Simulation summary

[DFT-r2SCAN] monoclinic CoTeTi3 (P21/m, no. 11): titanium 3d occupation number per atom = 3.0, occupied Ti 3d band centre relative to EF = -1.67 eV, cobalt 3d occupation number per atom = 7.9, occupied Co 3d band centre relative to EF = -2.31 eV, tellurium 5s occupation number per atom = 1.7, occupied Te 5s band centre relative to EF = -13.09 eV
[DFT-r2SCAN] monoclinic Rh4Sb3Si (Pm, no. 6): average Bader charge of Rh = -0.54 e, average Bader charge of Si = 0.67 e, average Bader charge of Sb = 0.50 e